formula, symmetry, system, method, remark, result
diamond-cubic Ge, Fd-3m, "Mn on Ge's site, at the measured lattice, charge -2, spin 5/2, about Td symmetry, nucleus: Mn with 4 Ge at 2.45 to 2.46 Å, part of the defect and with the most spin", DD-PBE0 on HSE06 geometries, -, Voronoi atomic spin population ρ 4.333 electrons
ZrSiO₄ (zirconium(IV) silicate), "I4₁/amd, No. 141", "hydrogen interstitial neighboring lanthanum replacing zirconium, charge +2, spin 1, about C1 symmetry, nucleus: Si with 4 O at 1.60 to 1.64 Å, 1.64 Å from the atom with the most spin", r2SCAN on HSE06 geometries, the defect's images may have set the spin's place, Voronoi atomic spin population ρ -0.014 electrons
m-hafnium(IV) oxide, -, "yttrium replacing hafnium neighboring tantalum replacing hafnium, charge -1, spin 1/2, about C1 symmetry, nucleus: Hf with 7 O at 2.01 to 2.28 Å, 3.4 Å from the atom with the most spin", PBEsol on HSE06 geometries, -, Voronoi atomic spin population ρ 0.017 electrons
4H-SiC, P63mc, "Se on C's site, 4H polytype, charge +1, spin 1/2, on the hexagonal site of C, about Cs symmetry, nucleus: C with 4 Si at 1.87 to 1.89 Å, 3.17 Å from the atom with the most spin", HSE06, -, Voronoi atomic spin population ρ 0.023 electrons; N_s↑ − N_s↓ in the atom's PAW sphere 0.003 electrons; l = 1 component of the spin population in the atom's PAW sphere 0.005 electrons
zinc-blende GaP, F-43m, "O on P's site next to Te on P's site, charge +1, spin 1/2, about C1 symmetry, nucleus: Ga with 1 O at 1.95 Å, 2 P at 2.34 to 2.37 Å and 1 Te at 2.67 Å, 3.76 Å from the atom with the most spin", r2SCAN on HSE06 geometries, this charge is never the stable one, Voronoi atomic spin population ρ 0.033 electrons
InP (indium monophosphide), -, "iron replacing indium, charge -1, spin 2, about D2d symmetry, nucleus: P with 4 In at 2.56 to 2.57 Å, 6.42 Å from the atom with the most spin, mean of 8 alike", r2SCAN on HSE06 geometries, -, Voronoi atomic spin population ρ 0.007 electrons
Si (elemental silicon), -, "substitutional sulfur dopant neighboring a substitutional sulfur dopant, charge +1, spin 1/2, about D3d symmetry, nucleus: Si with 4 Si at 2.35 to 2.37 Å, 2.36 Å from the atom with the most spin, mean of 12 alike", PBEsol on HSE06 geometries, probably depends on the cell's size; sensitive to the k-mesh, Voronoi atomic spin population ρ 0.010 electrons
BN (boron nitride), "F4̄3m, No. 216", "carbon replacing boron neighboring carbon replacing boron, charge -1, spin 1/2, about C1 symmetry, nucleus: B with 4 N at 1.53 to 1.56 Å, 2.5 Å from the atom with the most spin", r2SCAN on HSE06 geometries, this charge is never the stable one, Voronoi atomic spin population ρ 0.014 electrons
corundum (aluminum(III) oxide), -, "yttrium replacing aluminum neighboring yttrium replacing aluminum, charge +1, spin 1/2, about C1 symmetry, nucleus: Y with 9 O at 2.03 to 2.88 Å, part of the defect, 2.51 Å from the atom with the most spin", PBEsol on HSE06 geometries, -, Voronoi atomic spin population ρ -0.002 electrons
monoclinic zirconium(IV) oxide, -, "oxygen self-interstitial neighboring titanium replacing zirconium, charge -1, spin 1/2, about C1 symmetry, nucleus: Zr with 7 O at 2.06 to 2.28 Å, 3.2 Å from the atom with the most spin", DD-PBE0 on HSE06 geometries, this charge is never the stable one, Voronoi atomic spin population ρ -0.006 electrons
GaAs (gallium monoarsenide), -, "chromium replacing gallium, charge -1, spin 2, about Cs symmetry, nucleus: Ga with 4 As at 2.41 to 2.46 Å, 4.07 Å from the atom with the most spin", DD-PBE0 on HSE06 geometries, -, Voronoi atomic spin population ρ 0.020 electrons
Si₂N₂O (disilicon dinitride oxide), "Cmc2₁, No. 36", "phosphorus replacing silicon neighboring boron replacing silicon, charge -1, spin 1/2, about C1 symmetry, nucleus: Si with 1 O at 1.63 Å and 3 N at 1.71 to 1.73 Å, 4.65 Å from the atom with the most spin", DD-PBE0 on HSE06 geometries, this charge is never the stable one, Voronoi atomic spin population ρ 0.008 electrons
hexagonal La2O3, P-3m1, "Si on La's site next to a vacancy of O, charge 0, spin 1/2, on the O site with 4 La at a mean 2.39 Å, about Cs symmetry, nucleus: La with 6 O at 2.38 to 2.76 Å, with the most spin, mean of 2 alike", HSE06, this charge is never the stable one, Voronoi atomic spin population ρ 0.186 electrons; N_s↑ − N_s↓ in the atom's PAW sphere 0.003 electrons; l = 1 component of the spin population in the atom's PAW sphere 0.009 electrons; d-orbital spin population in the atom's PAW sphere 0.057 electrons; N_f↑ − N_f↓ in the atom's PAW sphere 0.011 electrons
beta-trisilicon tetranitride, -, "palladium replacing silicon, charge -2, spin 1, about Cs symmetry, nucleus: Si with 4 N at 1.66 to 1.75 Å, 3.19 Å from the atom with the most spin, mean of 2 alike", DD-PBE0 on HSE06 geometries, -, Voronoi atomic spin population ρ 0.012 electrons
HfZrO₄ (hafnium zirconate), "Pc, No. 7", "yttrium replacing zirconium neighboring gallium replacing hafnium, polar orthorhombic phase, Hf and Zr in alternate (001) planes, charge -1, spin 1/2, about C1 symmetry, nucleus: Hf with 7 O at 2.03 to 2.28 Å, 4.58 Å from the atom with the most spin", HSE06, this charge is never the stable one, Voronoi atomic spin population ρ 0.001 electrons; l = 1 component of the spin population in the atom's PAW sphere 0.001 electrons
tetragonal strontium titanium trioxide, "I4/mcm, No. 140", "cobalt replacing titanium, charge +1, spin 1, about C1 symmetry, nucleus: Ti with 6 O at 1.84 to 2.11 Å, 3.96 Å from the atom with the most spin", r2SCAN on HSE06 geometries, "a lower, rearranged state exists; some of the distortion may be the host's own", Voronoi atomic spin population ρ -0.001 electrons
rutile tin(IV) oxide, "P4₂/mnm, No. 136", "indium replacing tin neighboring gallium replacing tin, charge -1, spin 1/2, about Cs symmetry, nucleus: Sn with 6 O at 2.05 to 2.09 Å, 3.61 Å from the atom with the most spin", HSE06, -, Voronoi atomic spin population ρ 0.000 electrons
ZnO (zinc monoxide), -, "sulfur replacing oxygen neighboring copper replacing zinc, charge +2, spin 1/2, about C1 symmetry, nucleus: Cu with 2 O at 1.82 Å, 1 S at 2.18 Å and 2 Zn at 2.59 to 2.72 Å, part of the defect and with the most spin", DD-PBE0 on HSE06 geometries, -, Voronoi atomic spin population ρ 0.550 electrons
cubic yttrium sesquioxide, "Ia3̄, No. 206", "oxygen self-interstitial neighboring hafnium replacing yttrium, charge 0, spin 1/2, on the Y site with 6 O at a mean 2.28 Å, about C1 symmetry, nucleus: Y with 7 O at 2.24 to 2.49 Å, 2.29 Å from the atom with the most spin", PBEsol on HSE06 geometries, this charge is never the stable one, Voronoi atomic spin population ρ -0.003 electrons
rutile titanium(IV) oxide, "P4₂/mnm, No. 136", "rhodium replacing titanium, charge +1, spin 1, about Cs symmetry, nucleus: Ti with 6 O at 1.92 to 2.04 Å, 2.99 Å from the atom with the most spin, mean of 2 alike", DD-PBE0 on HSE06 geometries, -, Voronoi atomic spin population ρ -0.007 electrons
InGaZnO₄ (indium gallium zinc oxide), "P2/m, No. 10", "fluorine interstitial neighboring tungsten replacing indium, Ga and Zn ordered in rows, charge +1, spin 1/2, on the In site with 6 O at a mean 2.19 Å, about Cs symmetry, nucleus: F with 2 In at 2.19 Å, 3 O at 2.21 to 2.46 Å and 1 Ga at 2.33 Å, part of the defect, 3.52 Å from the atom with the most spin", HSE06, sensitive to the k-mesh, Voronoi atomic spin population ρ -0.002 electrons; l = 1 component of the spin population in the atom's PAW sphere -0.002 electrons
bixbyite diindium trioxide, -, "zinc replacing indium neighboring nitrogen replacing oxygen, charge +1, spin 1/2, on the In site with 6 O at a mean 2.19 Å, about C1 symmetry, nucleus: In with 5 O at 2.12 to 2.24 Å and 1 N at 2.29 Å, 2.29 Å from the atom with the most spin", DD-PBE0 on HSE06 geometries, -, Voronoi atomic spin population ρ -0.002 electrons
β-Ga2O3, C2/m, "Li on Ga's site next to Ti on Ga's site, charge 0, spin 1/2, on the Ga site with 4 O at a mean 1.84 Å and the Ga site with 6 O at a mean 2.00 Å, about C1 symmetry, nucleus: Ga with 4 O at 1.83 to 1.86 Å, 3.31 Å from the atom with the most spin", DD-PBE0 on HSE06 geometries, -, Voronoi atomic spin population ρ -0.002 electrons
AlN (aluminium nitride), -, "gallium replacing aluminum neighboring boron replacing aluminum, charge +1, spin 1/2, about C1 symmetry, nucleus: Al with 4 N at 1.86 to 1.88 Å, 1.88 Å from the atom with the most spin, the lower in isotropic coupling's size of 2 such", r2SCAN on HSE06 geometries, -, Voronoi atomic spin population ρ -0.002 electrons